DFT results

Y<sub>3</sub>Rh<sub>9</sub>Sn<sub>3</sub>Si<sub>2</sub> [P-62m]; r²SCAN; main component V<sub>zz</sub> of the EFG tensor at Y 2.95 ×10²¹ V/m²; η of the EFG at Y 0.11; main component V<sub>zz</sub> of the EFG tensor at Sn 4.29 ×10²¹ V/m²; η of the EFG at Sn 0.44; main component V<sub>zz</sub> of the EFG tensor at Si -2.02 ×10²¹ V/m²; η of the EFG at Si 0.00